GGA-PBEsol predicts that Ti2ZnN [P63/mmc] (-1.2% uniaxial strain along [1-100]) has a lowest q = 0 optical phonon frequency ν_opt (minus sign if imaginary) of 83.41 cm-1.
r²SCAN predicts that ScBrI2 [P21/m] (remark: doubtful) has an average electron effective mass of 1.12 m_0.
r2SCAN+rVV10 predicts that monoclinic Y2CoSn3 [No. 8] has a V/N of 22.9 Å3/atom.
GGA-PBEsol gives tetragonal Ti2PdCoZn2In2 [No. 115] a formation energy per atom of -0.27 eV atom⁻¹.